monoclinic Al2Zn3S6 (space group C2, monoclinic) by r2SCAN, with the LDA for the positron → defect-free positron lifetime τ_bulk 237 ps
cubic perovskite NiAgF3 by r2SCAN, with the LDA for the positron → defect-free positron lifetime τ_bulk 137 ps
monoclinic palladium cobaltate (space group C2/m, monoclinic) by two-component LDA → defect-free positron lifetime τ_bulk 120 ps